First-principles data

| compound | space group | system | method | remark | isotropic ¹⁷⁷Hf hyperfine coupling a [MHz] | axial ¹⁷⁷Hf hyperfine coupling b (A∥ = a + 2b) [MHz] |
|---|---|---|---|---|---|---|
| monoclinic HfO2 | P2_1/c | nearest-neighbor V_{Hf}–W_{Hf} pair, charge -3, spin 1/2, about C1 symmetry, nucleus: Hf with 7 O at 2.04 to 2.23 Å, 3.44 Å from the atom with the most spin | PBEsol on HSE06 geometries | hardly checked against measurements for such a metal; the isotropic part lacks core polarization | 17.0 | 0.49 |